{"compound": "Ag3TlHfS4", "space_group": "P-43m", "method": "DFT (r2SCAN)", "second-order elastic constant C44 [GPa]": 1.17, "Poisson's ratio (Voigt–Reuss–Hill average)": 0.440, "polycrystalline longitudinal sound velocity [km s⁻¹]": 2.744}